Calculated properties

Q: What does HISS give for the (11-20) facet of rubidium cadmium indium chloride (RbCdInCl6) [#149] (6.7 Å thick layer)?
A: The computed lowest direct band-gap energy E_dir is 5.476 eV.

Q: What does DFT-HSE06 give for the (001) surface of RhNbO4 [P2/c] (12.8 Å film)?
A: The computed lowest direct band-gap energy E_dir is 2.196 eV.

Q: What does DFT-r2SCAN give for Cu2AlBS4 (100) [#82] (12.7 Å thick layer) (remark: doubtful: the cells may differ in a second way, such as a distortion that only some of them made, so their differences needn't come from the stated change)?
A: The computed lowest direct band-gap energy E_dir is 1.329 eV.

Q: What does DFT-HSE06 give for the (010) facet of cadmium mercury telluride (Cd2HgTe3) [#44] (20.7 Å thick layer)?
A: The computed lowest direct band-gap energy E_dir is 1.309 eV.